Calculated properties

Q: What does DFT-r2SCAN give for a Zn atom (with a share of the trapped electrons; neighbours O at 2.01, 2.10 and 2.11 Å; nearest metal Ga at 2.40 Å; 1.58 Å from the defect) at an O vacancy with one H 2.5 Å away (charge -1; as H on metal; the missing O was bonded to 2 Ga and 2 Zn; the metals nearest to the vacant site are Zn at 1.6 Å, Ga at 2.1 Å, Ga at 2.2 Å, Zn at 2.4 Å and Ga at 3.6 Å) in amorphous Ga-Zn oxide (Ga:Zn = 2:1) (remark: a learned potential made the glass; metals trap two of the electrons)?
A: The sphere-projected s population difference for the same atom (defective minus defect-free) is 0.14.

Task: estimate the DFT-r2SCAN result for a Zn atom (with a share of the trapped electrons; neighbours O at 2.01, 2.09, 2.30 and 2.31 Å; nearest metal Ga at 2.40 Å; 1.72 Å from the defect) at an O vacancy holding one H (charge -1; as H on metal; the missing O was bonded to 1 In, 1 Ga and 1 Zn; nearest metals Ga at 1.7 Å, Zn at 1.7 Å, In at 2.4 Å, Ga at 2.6 Å and In at 2.9 Å) in am-InGaZnO$_{4}$ (remark: a learned potential made the glass; it may ionize in a larger cell; metals trap two of the electrons, and in HSE06 such forms are almost never as stable as charge +1).
Answer: sphere-projected s population difference for the same atom (defective minus defect-free) 0.08